According to r²SCAN, an O atom (bonded to 2 In and 1 Ga; 2.89 Å from the defect) at interstitial H (charge -1; as a hydroxyl; nearest metals Zn at 2.5 Å, Ga at 2.6 Å, Zn at 2.6 Å, Ga at 2.8 Å and In at 2.8 Å) in amorphous InGaZnO4 (cooled at 270 K/ps) (remark: such values missed their lab check; a learned potential made the glass; it may ionize in a larger cell; metals trap two of the electrons, and in HSE06 such forms are almost never as stable as charge +1) has an oxygen-17 quadrupolar coupling C_Q of 3.75 MHz and a quadrupole asymmetry parameter η of 0.23.